We ran r²SCAN on the (010) surface of Pb5S2SeTe2 in Imm2 (9.3 Å film) and found that its ionization energy is 4.67 eV.
We ran HSE12s+SOC on a sheet of Sn3S3Se2Te in Cm (2 layers) (remark: doubtful) and found that its ionization energy is 6.06 eV.
When the (100) facet of potassium cerium selenide (KCeSe4) in P4/nbm (6.3 Å film) is calculated with PBEsol+SOC, the ionization energy is 4.08 eV.
When the SiSn (11-20) surface in P6_3mc (8.4 Å film, hydrogen-capped) is calculated with WC, the ionization energy is 4.74 eV.
We ran HSE12 on the (110) surface of SnPo in F-43m (10.2 Å film) (remark: doubtful: this k-mesh is coarse for a metal) and found that its ionization energy is 5.15 eV.
We ran r²SCAN on the (10-11) facet of calcium iridium oxide (CaIr2O6) in P-31m (6.6 Å film) (remark: doubtful) and found that its ionization energy is 5.29 eV.
When a 2D form of SrGe2As2 is calculated with LDA, the ionization energy is 4.53 eV.
When the (110) surface of CuBO2 in I-42d (15.2 Å film) is calculated with PBEsol, the ionization energy is 4.76 eV.
When the (110) surface of Ca2Ti3O8 in C2/m (10.4 Å film) is calculated with HSE06, the ionization energy is 7.03 eV.
When a sheet of ScInS3 is calculated with SCAN, the ionization energy is 6.78 eV.
When the AcOH (10-10) surface in R-3m (3.6 Å film) is calculated with HISS, the ionization energy is 5.85 eV.
When the LaSnSbO6 (11-20) surface in P312 (10.7 Å film) is calculated with vdW-DF3-opt2, the ionization energy is 7.12 eV.
We ran HSE06 on the (010) facet of strontium scandium niobium oxide (Sr2ScNbO6) in P2_1/c (8.5 Å film) and found that its ionization energy is 6.80 eV.
We ran PBEsol on the (010) facet of magnesium cadmium telluride (MgCd3Te4) in Cm (6.9 Å film) and found that its ionization energy is 5.56 eV.
We ran PBEsol on the (100) facet of calcium silver fluoride (Ca3Ag2F8) in P2/m (6.7 Å film) and found that its ionization energy is 5.87 eV.
When the (10-10) facet of lead tin sulfide (Pb3SnS4) in R-3m (4.8 Å film) is calculated with r²SCAN, the ionization energy is 4.98 eV.